Compound  Space group  System  Method  Remark  Electron effective mass m* [mₑ]  experiment
LaAlTa2O8  I-4, No. 82  -  TPSS  -  1.67  -
Ho2CN2O2  P-3m1, No. 164  at p = 10 GPa  HSE  -  0.69  -
InBiSe2  R3m, No. 160  uniaxial [1-100] strain of +0.5%  rVV10  -  0.13  -
Rb3TaTe4  I-43m, No. 217  -  HSE  -  0.80  -
In2GeF4  I4/mmm, No. 139  -  DFT-LDA  -  0.23  -
LuAgMo2O8  P-3m1, No. 164  at p = 20 GPa  HSE  -  1.35  -
W2Se3Te  P-6m2, No. 187  -  GGA-PBEsol  doubtful  0.46  -
ZnInSiN3  Cc, No. 9  in the unit cell of ZnInGeN3  HSE  -  0.23  -
γ-tungsten trioxide  -  sheared by +4.5% between the [010] and [001] axes  r2SCAN+SOC  -  0.47  unstrained WO3 (P21/c): electron mass = 0.9 m_e (298 K, approximate value)
C2H4N4  P21/c  at 1.5 GPa  HSE06+D3(BJ)  -  1.29  -
Ca3In2O5Se  P4/mmm  -  DFT-LDA  -  0.20  -
Mg2V2O7  P-1  +1% uniaxial strain along [010]  r²SCAN  -  6.00  -
C10H10FeN4O10  P-1, No. 2  at p = 1.5 GPa  rVV10  doubtful: the gap is so narrow that the bands may be inverted  5.01  -
SnPb2TeO4Br2  Amm2, No. 38  +1.2% equibiaxial strain in (100)  GGA-PBEsol  -  0.33  -
Sr2Al3GaSe8  Pm, No. 6  -  N12  -  0.57  -
InAsSSe2  P3m1  -  MN15-L  -  0.22  -